Calculated properties

| formula | space group | system | method | remark | top zone-centre optical mode [cm⁻¹] |
|---|---|---|---|---|---|
| Pb3Ge5 | R3m | - | MACE-MPA-0 (machine-learned potential) | without LO-TO splitting | 263 |
| RhCo$_{2}$Fe | #25 | - | DFT-PBEsol | not the ground state; without LO-TO splitting | 251 |
| ScBi$_{4}$LaO$_{9}$ | #8 | - | MACE-MPA-0 (machine-learned potential) | without LO-TO splitting | 552 |
| InZnTi | #194 | - | hybrid DFT (HSE06) | without LO-TO splitting | 221 |
| Pb$_{4}$As$_{2}$O | #107 | - | DFT-PBEsol | without LO-TO splitting | 297 |
| ZrCuNaSe$_{3}$ | #63 | - | SevenNet-0 (machine-learned potential) | without LO-TO splitting | 198 |
| CuFeSi | #194 | - | PET-OMat-S (machine-learned potential) | not the ground state; without LO-TO splitting | 362 |
| C22H12O4 | P-1 | - | rVV10 | doubtful: the cell isn't fully relaxed; without LO-TO splitting | 3134 |
| CrCo2PtN | P4/mmm | - | SevenNet-l3i5 (machine-learned potential) | without LO-TO splitting | 688 |
| C$_{6}$H$_{4}$S$_{4}$ | #2 | at 1.5 GPa | r²SCAN+D3(BJ) | without LO-TO splitting | 3241 |
| Cd$_{2}$ZnTi | #123 | - | DFT (r2SCAN) | without LO-TO splitting | 231 |
| GaTi$_{2}$Mg | #119 | - | MACE-MPA-0 (machine-learned potential) | without LO-TO splitting | 311 |
| HfBaSe$_{3}$ | #140 | - | PET-MAD-S 1.6 (machine-learned potential) | without LO-TO splitting | 261 |
| ZnSn$_{4}$SeTe$_{4}$ | #160 | - | PET-MAD-S 1.6 (machine-learned potential) | doubtful: it relaxed to a cell whose proportions differ from the given one's by over 8%; without LO-TO splitting | 168 |
| Pb$_{3}$Ge$_{2}$SSe$_{4}$ | #160 | - | PET-OMat-S (machine-learned potential) | without LO-TO splitting | 213 |
| C$_{4}$H$_{6}$N$_{2}$Te$_{2}$Ge | #59 | - | rVV10 | doubtful: it relaxed to a cell whose proportions differ from the given one's by over 8%; without LO-TO splitting | 3073 |